Relaxed structures from a DFT study of interstitial V at the Lomer edge dislocation in Si (Fd-3m)

They can include metastable forms and reference structures, such as a clean host or a free molecule. Learned potentials proposed many of the starting structures, and made any amorphous part.

The defect in the dipole's cell (Si560V, charge +1, net moment 4 μB), relaxed in r2SCAN:
561
Lattice="19.118 -19.3038 -1.9265 19.1181 19.3038 1.9234 0 0 15.3992" pbc="T T T"
Si 19.206 -17.245 -0.002
Si 21.221 -15.861 -0.002
Si 17.397 -15.838 -0.002
Si 15.887 -11.686 0.001
Si 19.625 -11.739 -0.001
Si 23.468 -11.726 -0.001
Si 12.121 -11.564 0.001
Si 25.448 -10.359 0
Si 14.044 -10.299 0
Si 17.777 -10.323 0
Si 21.547 -10.344 -0.002
Si 8.274 -6.473 0
Si 12.111 -6.474 -0.001
Si 15.818 -6.314 -0.001
Si 19.519 -6.196 -0.002
Si 23.384 -6.162 -0.001
Si 27.338 -6.021 0.003
Si 31.289 -6.027 -0.003
Si 10.193 -5.237 0
Si 6.493 -5.022 0
Si 13.893 -5.024 -0.001
Si 17.567 -4.816 -0.001
Si 21.38 -4.804 -0.002
Si 25.272 -4.729 -0.001
Si 33.356 -4.74 -0.008
Si 29.315 -4.572 -0.033
Si 9.003 -1.243 -0.001
Si 11.383 -1.244 0
Si 5.417 -0.763 0
Si 14.966 -0.763 -0.001
Si 1.551 -0.707 -0.001
Si 18.831 -0.707 -0.002
Si 22.697 -0.663 -0.006
Si 35.922 -0.663 -0.007
Si 26.628 -0.526 -0.009
Si 31.99 -0.539 -0.015
Si 18.866 -18.587 1.925
Si 17.58 -14.484 1.924
Si 21.397 -14.492 1.924
Si 19.531 -13.105 1.924
Si 23.397 -13.129 1.923
Si 15.82 -13 1.925
Si 10.192 -9.014 1.925
Si 14.044 -9.014 1.924
Si 17.775 -8.987 1.924
Si 21.543 -8.954 1.923
Si 25.445 -8.922 1.925
Si 29.312 -8.912 1.926
Si 8.262 -7.748 1.925
Si 12.123 -7.748 1.924
Si 15.887 -7.626 1.924
Si 19.618 -7.563 1.923
Si 23.46 -7.566 1.922
Si 27.375 -7.468 1.926
Si 10.193 -3.992 1.925
Si 6.587 -3.722 1.925
Si 13.799 -3.724 1.924
Si 17.372 -3.461 1.923
Si 21.185 -3.436 1.923
Si 33.534 -3.353 1.918
Si 25.105 -3.342 1.932
Si 29.431 -3.112 1.878
Si 8.506 -2.476 1.924
Si 11.88 -2.477 1.925
Si 4.995 -2.095 1.925
Si 15.389 -2.095 1.924
Si 19.175 -2.049 1.924
Si 23.015 -2.013 1.921
Si 35.611 -2.015 1.92
Si 26.942 -1.853 1.934
Si 31.661 -1.903 1.906
Si 7.94 1.9 1.925
Si 12.441 1.899 1.925
Si 3.943 2.026 1.925
Si 16.436 2.027 1.923
Si 20.289 2.061 1.921
Si 24.061 2.132 1.898
Si 34.531 2.103 1.918
Si 27.616 2.445 1.915
Si 30.989 2.447 1.922
Si 10.19 3.118 1.925
Si 6.046 3.349 1.925
Si 14.333 3.349 1.925
Si 18.275 3.445 1.924
Si 22.084 3.486 1.916
Si 25.7 3.711 1.928
Si 32.912 3.705 1.929
Si 29.303 3.968 1.934
Si 8.256 7.494 1.926
Si 12.127 7.493 1.926
Si 16.034 7.577 1.925
Si 19.875 7.569 1.923
Si 23.613 7.621 1.924
Si 27.38 7.743 1.924
Si 10.192 8.939 1.926
Si 14.054 8.943 1.925
Si 17.953 8.961 1.924
Si 21.724 8.984 1.924
Si 25.457 9.008 1.924
Si 29.31 9.009 1.924
Si 23.685 12.992 1.923
Si 16.125 13.135 1.921
Si 19.985 13.107 1.923
Si 18.124 14.498 1.923
Si 21.935 14.488 1.924
Si 21.221 -15.862 3.849
Si 15.887 -11.686 3.849
Si 19.625 -11.739 3.849
Si 23.467 -11.726 3.848
Si 12.121 -11.563 3.849
Si 25.447 -10.36 3.848
Si 14.044 -10.299 3.849
Si 17.777 -10.323 3.849
Si 21.547 -10.343 3.848
Si 12.112 -6.474 3.849
Si 15.818 -6.314 3.849
Si 19.517 -6.197 3.849
Si 23.378 -6.168 3.848
Si 27.343 -6.01 3.848
Si 31.308 -6.015 3.848
Si 10.193 -5.237 3.85
Si 6.494 -5.022 3.85
Si 13.893 -5.024 3.849
Si 17.566 -4.816 3.849
Si 21.377 -4.804 3.848
Si 25.265 -4.738 3.848
Si 33.375 -4.734 3.849
Si 29.327 -4.557 3.848
Si 9.002 -1.243 3.85
Si 14.963 -0.763 3.849
Si 18.822 -0.707 3.849
Si 22.672 -0.667 3.849
Si 35.93 -0.667 3.848
Si 32.011 -0.567 3.849
Si 26.467 -0.496 3.849
Si 7.549 0.549 3.85
Si 12.832 0.549 3.85
Si 16.765 0.675 3.849
Si 20.623 0.72 3.849
Si 24.411 0.844 3.848
Si 34.132 0.777 3.848
Si 28.1 1.199 3.848
Si 30.506 1.194 3.849
Si 10.191 4.579 3.85
Si 6.17 4.747 3.85
Si 14.211 4.747 3.85
Si 18.102 4.814 3.85
Si 21.914 4.83 3.849
Si 25.606 5.018 3.849
Si 33.009 5.013 3.848
Si 29.307 5.227 3.849
Si 12.151 6.044 3.85
Si 16.102 6.175 3.85
Si 19.964 6.205 3.849
Si 23.678 6.309 3.849
Si 27.389 6.467 3.849
Si 31.228 6.464 3.848
Si 17.96 10.349 3.849
Si 21.728 10.319 3.848
Si 25.458 10.292 3.848
Si 16.045 11.736 3.848
Si 19.885 11.742 3.849
Si 23.616 11.68 3.848
Si 22.131 15.843 3.849
Si 18.321 15.865 3.848
Si 20.327 17.254 3.848
Si 19.206 -17.245 3.851
Si 17.397 -15.837 3.85
Si 8.274 -6.473 3.85
V 28.825 -1.607 3.851
Si 11.382 -1.245 3.85
Si 5.418 -0.763 3.851
Si 1.554 -0.707 3.851
Si 3.613 0.673 3.851
Si 8.231 6.045 3.85
Si 14.061 10.379 3.851
Si 12.133 11.834 3.85
Si 18.862 -18.588 5.776
Si 17.581 -14.484 5.775
Si 21.397 -14.491 5.774
Si 19.532 -13.105 5.774
Si 23.397 -13.129 5.773
Si 15.818 -13.002 5.771
Si 10.192 -9.015 5.774
Si 14.044 -9.015 5.774
Si 17.775 -8.988 5.774
Si 21.543 -8.954 5.774
Si 25.445 -8.922 5.771
Si 29.312 -8.912 5.771
Si 8.262 -7.748 5.775
Si 12.122 -7.749 5.774
Si 15.886 -7.626 5.774
Si 19.618 -7.563 5.774
Si 23.46 -7.566 5.774
Si 27.375 -7.468 5.77
Si 10.193 -3.992 5.775
Si 6.587 -3.722 5.775
Si 13.799 -3.724 5.775
Si 17.372 -3.462 5.774
Si 21.185 -3.436 5.774
Si 33.535 -3.353 5.779
Si 25.105 -3.342 5.764
Si 29.434 -3.113 5.819
Si 8.506 -2.476 5.775
Si 11.88 -2.477 5.775
Si 4.995 -2.096 5.776
Si 15.389 -2.096 5.774
Si 19.175 -2.049 5.774
Si 23.015 -2.012 5.777
Si 35.612 -2.015 5.777
Si 26.942 -1.852 5.763
Si 31.662 -1.902 5.791
Si 7.94 1.9 5.775
Si 12.441 1.899 5.775
Si 3.943 2.026 5.776
Si 16.437 2.027 5.775
Si 20.289 2.061 5.777
Si 24.061 2.132 5.8
Si 34.531 2.103 5.777
Si 27.616 2.445 5.781
Si 30.989 2.448 5.776
Si 10.19 3.117 5.775
Si 6.046 3.349 5.775
Si 14.333 3.349 5.775
Si 18.275 3.445 5.775
Si 22.084 3.486 5.782
Si 25.7 3.711 5.769
Si 32.912 3.705 5.768
Si 29.303 3.968 5.763
Si 8.256 7.493 5.775
Si 12.128 7.493 5.775
Si 16.034 7.577 5.775
Si 19.875 7.569 5.775
Si 23.613 7.622 5.773
Si 27.379 7.743 5.773
Si 10.192 8.938 5.775
Si 14.055 8.943 5.775
Si 17.953 8.962 5.775
Si 21.724 8.984 5.774
Si 25.457 9.008 5.773
Si 29.31 9.009 5.773
Si 23.687 12.992 5.774
Si 16.134 13.132 5.775
Si 19.989 13.107 5.774
Si 18.13 14.499 5.774
Si 21.938 14.488 5.774
Si 19.207 -17.245 7.701
Si 21.222 -15.861 7.699
Si 17.397 -15.839 7.7
Si 15.886 -11.688 7.697
Si 19.625 -11.739 7.699
Si 23.468 -11.725 7.697
Si 12.12 -11.567 7.696
Si 25.448 -10.358 7.697
Si 14.043 -10.301 7.697
Si 17.776 -10.324 7.698
Si 21.547 -10.343 7.698
Si 8.274 -6.474 7.701
Si 12.111 -6.475 7.7
Si 15.818 -6.315 7.7
Si 19.518 -6.197 7.699
Si 23.384 -6.162 7.697
Si 27.338 -6.021 7.693
Si 31.289 -6.027 7.7
Si 10.193 -5.238 7.7
Si 6.493 -5.023 7.7
Si 13.893 -5.025 7.7
Si 17.567 -4.817 7.699
Si 21.379 -4.805 7.699
Si 25.272 -4.729 7.697
Si 33.356 -4.739 7.705
Si 29.315 -4.572 7.73
Si 9.003 -1.243 7.7
Si 11.383 -1.244 7.7
Si 5.416 -0.763 7.701
Si 14.966 -0.763 7.7
Si 1.551 -0.707 7.702
Si 18.831 -0.707 7.7
Si 22.697 -0.663 7.704
Si 35.923 -0.663 7.703
Si 26.628 -0.526 7.707
Si 31.99 -0.539 7.712
Si 7.548 0.549 7.7
Si 12.835 0.549 7.7
Si 3.611 0.672 7.701
Si 16.771 0.673 7.7
Si 20.637 0.717 7.701
Si 24.497 0.778 7.707
Si 34.117 0.771 7.703
Si 28.119 1.23 7.709
Si 30.502 1.225 7.705
Si 10.191 4.58 7.7
Si 6.17 4.747 7.7
Si 14.211 4.747 7.7
Si 18.102 4.814 7.701
Si 21.912 4.832 7.707
Si 25.61 5.016 7.696
Si 33.008 5.011 7.694
Si 29.306 5.22 7.691
Si 8.231 6.045 7.7
Si 12.151 6.044 7.7
Si 16.102 6.175 7.7
Si 19.963 6.207 7.703
Si 23.68 6.307 7.696
Si 27.391 6.465 7.696
Si 31.226 6.46 7.693
Si 17.96 10.349 7.701
Si 21.728 10.319 7.699
Si 25.459 10.291 7.699
Si 14.061 10.379 7.699
Si 16.045 11.737 7.702
Si 19.885 11.741 7.7
Si 23.616 11.68 7.699
Si 12.133 11.835 7.7
Si 22.131 15.843 7.7
Si 18.322 15.865 7.701
Si 20.328 17.254 7.7
Si 18.858 -18.589 9.624
Si 17.582 -14.483 9.624
Si 21.398 -14.49 9.623
Si 19.532 -13.104 9.624
Si 23.398 -13.128 9.623
Si 15.822 -12.998 9.624
Si 10.193 -9.017 9.625
Si 14.042 -9.018 9.624
Si 17.774 -8.989 9.624
Si 21.545 -8.952 9.623
Si 25.445 -8.923 9.621
Si 29.31 -8.914 9.622
Si 12.122 -7.75 9.624
Si 8.263 -7.75 9.625
Si 15.885 -7.629 9.624
Si 19.617 -7.564 9.624
Si 23.461 -7.564 9.623
Si 27.373 -7.47 9.622
Si 10.193 -3.992 9.625
Si 6.585 -3.722 9.625
Si 13.801 -3.724 9.624
Si 17.378 -3.461 9.624
Si 21.2 -3.435 9.624
Si 25.146 -3.336 9.624
Si 33.476 -3.339 9.627
Si 29.311 -3.084 9.633
Si 8.505 -2.476 9.624
Si 11.881 -2.477 9.625
Si 4.99 -2.096 9.626
Si 15.393 -2.096 9.624
Si 19.184 -2.051 9.624
Si 23.039 -2.017 9.625
Si 35.581 -2.018 9.625
Si 27.039 -1.889 9.622
Si 31.581 -1.894 9.628
Si 7.94 1.9 9.625
Si 12.442 1.899 9.625
Si 3.943 2.026 9.626
Si 16.44 2.026 9.625
Si 20.295 2.06 9.626
Si 24.086 2.109 9.63
Si 34.53 2.104 9.626
Si 27.618 2.474 9.627
Si 31 2.47 9.624
Si 10.191 3.117 9.625
Si 6.047 3.349 9.625
Si 14.335 3.349 9.625
Si 18.279 3.443 9.625
Si 22.101 3.469 9.626
Si 25.696 3.719 9.623
Si 32.922 3.716 9.622
Si 29.31 3.984 9.622
Si 8.256 7.494 9.623
Si 12.127 7.493 9.624
Si 16.033 7.577 9.625
Si 19.874 7.571 9.627
Si 23.615 7.62 9.622
Si 27.381 7.74 9.622
Si 10.192 8.939 9.623
Si 14.054 8.943 9.625
Si 17.953 8.962 9.626
Si 21.726 8.983 9.623
Si 25.459 9.006 9.623
Si 29.311 9.007 9.622
Si 23.686 12.992 9.624
Si 16.125 13.135 9.628
Si 19.985 13.107 9.626
Si 18.124 14.498 9.627
Si 21.935 14.488 9.625
Si 19.207 -17.245 11.547
Si 21.222 -15.861 11.548
Si 17.396 -15.839 11.547
Si 19.626 -11.738 11.548
Si 23.468 -11.725 11.548
Si 25.448 -10.358 11.548
Si 21.548 -10.342 11.548
Si 8.274 -6.474 11.549
Si 12.111 -6.475 11.549
Si 15.819 -6.315 11.549
Si 19.52 -6.196 11.548
Si 23.386 -6.163 11.548
Si 27.344 -6.022 11.548
Si 31.277 -6.024 11.548
Si 10.193 -5.238 11.549
Si 6.492 -5.023 11.55
Si 13.893 -5.025 11.549
Si 17.568 -4.817 11.548
Si 21.382 -4.806 11.548
Si 25.276 -4.736 11.548
Si 33.345 -4.739 11.548
Si 29.309 -4.563 11.548
Si 9.002 -1.242 11.549
Si 11.383 -1.244 11.55
Si 14.968 -0.763 11.549
Si 18.836 -0.707 11.549
Si 22.706 -0.663 11.549
Si 35.914 -0.664 11.548
Si 26.648 -0.538 11.548
Si 31.972 -0.54 11.548
Si 7.548 0.549 11.55
Si 12.835 0.549 11.549
Si 16.773 0.672 11.549
Si 20.643 0.715 11.549
Si 24.513 0.77 11.548
Si 34.106 0.768 11.548
Si 28.118 1.238 11.548
Si 30.5 1.237 11.548
Si 10.191 4.58 11.549
Si 6.171 4.748 11.549
Si 14.211 4.747 11.549
Si 18.103 4.814 11.549
Si 21.918 4.825 11.549
Si 25.606 5.022 11.548
Si 33.013 5.018 11.548
Si 29.31 5.231 11.548
Si 8.231 6.045 11.549
Si 12.151 6.045 11.549
Si 16.103 6.174 11.549
Si 19.967 6.202 11.549
Si 23.678 6.309 11.548
Si 27.391 6.467 11.548
Si 31.23 6.466 11.548
Si 21.729 10.317 11.549
Si 25.46 10.289 11.549
Si 14.059 10.377 11.55
Si 19.885 11.74 11.55
Si 23.617 11.679 11.549
Si 22.124 15.844 11.549
Si 20.317 17.253 11.549
Si 15.886 -11.688 11.551
Si 12.12 -11.567 11.553
Si 14.043 -10.301 11.551
Si 17.776 -10.324 11.55
Si 5.415 -0.763 11.55
Si 1.548 -0.707 11.55
Si 3.61 0.672 11.55
Si 17.958 10.351 11.551
Si 16.042 11.736 11.552
Si 12.132 11.828 11.552
Si 18.302 15.869 11.551
Si 18.862 -18.588 13.472
Si 17.581 -14.484 13.472
Si 21.397 -14.491 13.473
Si 19.532 -13.105 13.473
Si 23.397 -13.128 13.473
Si 15.818 -13.002 13.477
Si 10.192 -9.015 13.474
Si 14.044 -9.015 13.474
Si 17.775 -8.988 13.474
Si 21.545 -8.952 13.473
Si 25.445 -8.923 13.474
Si 29.31 -8.915 13.474
Si 8.262 -7.748 13.475
Si 12.122 -7.749 13.474
Si 15.887 -7.627 13.474
Si 19.618 -7.563 13.473
Si 23.461 -7.564 13.473
Si 27.373 -7.47 13.473
Si 10.193 -3.992 13.474
Si 6.585 -3.722 13.474
Si 13.801 -3.723 13.474
Si 17.378 -3.461 13.473
Si 21.2 -3.435 13.472
Si 25.146 -3.336 13.471
Si 33.476 -3.34 13.47
Si 29.311 -3.085 13.464
Si 8.505 -2.476 13.474
Si 11.881 -2.477 13.474
Si 4.99 -2.096 13.475
Si 15.393 -2.096 13.473
Si 19.184 -2.051 13.473
Si 23.039 -2.017 13.472
Si 35.581 -2.018 13.471
Si 27.039 -1.889 13.474
Si 31.581 -1.894 13.469
Si 7.94 1.9 13.474
Si 12.442 1.9 13.474
Si 3.943 2.026 13.474
Si 16.44 2.026 13.473
Si 20.294 2.06 13.472
Si 24.086 2.109 13.467
Si 34.529 2.104 13.469
Si 27.618 2.474 13.469
Si 30.999 2.47 13.473
Si 10.191 3.118 13.474
Si 6.047 3.35 13.474
Si 14.335 3.349 13.474
Si 18.279 3.443 13.473
Si 22.101 3.469 13.471
Si 25.696 3.719 13.473
Si 32.921 3.716 13.473
Si 29.31 3.984 13.474
Si 8.255 7.494 13.474
Si 12.127 7.493 13.474
Si 16.034 7.577 13.474
Si 19.875 7.57 13.472
Si 23.615 7.62 13.475
Si 27.381 7.74 13.474
Si 10.191 8.938 13.474
Si 14.054 8.942 13.474
Si 17.953 8.961 13.473
Si 21.726 8.982 13.474
Si 25.459 9.006 13.474
Si 29.311 9.007 13.474
Si 23.684 12.992 13.473
Si 16.118 13.139 13.475
Si 19.982 13.108 13.474
Si 18.12 14.498 13.474
Si 21.933 14.488 13.474
Si 7.548 0.549 15.399
Si 12.834 0.549 15.399
Si 3.611 0.672 15.399
Si 16.771 0.673 15.398
Si 20.637 0.717 15.397
Si 24.497 0.778 15.39
Si 34.116 0.771 15.392
Si 28.119 1.23 15.386
Si 30.502 1.224 15.392
Si 10.191 4.58 15.399
Si 6.171 4.748 15.399
Si 14.211 4.747 15.399
Si 18.102 4.814 15.398
Si 21.912 4.832 15.39
Si 25.61 5.016 15.401
Si 33.008 5.011 15.403
Si 29.306 5.22 15.406
Si 8.231 6.045 15.399
Si 12.15 6.045 15.399
Si 16.102 6.175 15.399
Si 19.963 6.206 15.395
Si 23.68 6.306 15.401
Si 27.392 6.465 15.401
Si 31.226 6.46 15.402
Si 17.959 10.349 15.398
Si 21.727 10.319 15.398
Si 25.458 10.291 15.398
Si 14.059 10.377 15.399
Si 16.043 11.735 15.397
Si 19.884 11.741 15.398
Si 23.616 11.68 15.398
Si 12.131 11.828 15.397
Si 22.124 15.844 15.398
Si 18.302 15.869 15.398
Si 20.317 17.253 15.398
